Computed values

Calculations on the (110) face of cubic MgPdBi (F-43m) with r2SCAN+rVV10 yield a surface energy of 0.98 J/m2. With the study of a defect (r2SCAN, against HSE06's band edges), we obtain for interstitial H in NaLiO2 (P63/mmc) a defect's formation energy in mid-gap, under the growth that favours it of 0.91 eV. With DFT-r2SCAN, we obtain for tetragonal LaOsSi (P4/nmm) a density of 9.11 g/cm³, an energy above competing phases of -40 meV/atom, a cohesive energy of 6.25 eV/atom and a states at Fermi level of 0.72 per eV per atom. With DFT-PBE, we obtain for hexagonal LiBaPt (P6_3/mmc) a density of 7.29 g/cm³, an energy above competing phases of 14 meV/atom, a cohesive energy of 3.58 eV/atom and a states at Fermi level of 0.58 per eV per atom. Calculations on cubic perovskite BaTiO3 (compare: structure) with PBE against the same structure yield an energy in PBE above the lower structure in its try's report of 13 meV per atom. With DFT-r2SCAN, we obtain for DyNi2B2 (I4/mmm) an energy of formation of -0.49 eV/atom. Calculations on 12 µm of 3C-BP, doped to 2e15 cm⁻³ with DFT-PBEsol yield an energy above the binaries of 0.0 meV per atom. With VASP (PBE), we obtain for the SiGe/Si heterostructure containing Al–P pairs (Si strain +1.5%) (remark: positive if it keeps its carrier in the second material) a valence band offset of 0.355 eV and a conduction band offset of -0.360 eV.